[GGA-PBE] hexagonal Ru₄GeV (P6̄, No. 174): volume per atom = 14.6 A^3/atom
[PW91] monoclinic HfCo₂PdSi₄ (Pm, No. 6), biaxial ε∥ = -0.75%, (010) plane: N(E) within ~0.2 eV of EF = 0.463 states/eV per atom
[PET-OMat-S (machine-learned potential)] tetragonal CsGaRe₂O₆ (P4/mmm, No. 123), biaxial ε∥ = -1%, (001) plane: volume per atom = 13.5 A^3/atom
[r²SCAN] NaMgF3 (Pm-3m) (remark: doubtful): orientationally averaged effective hole mass (harmonic average) = 2.601 m₀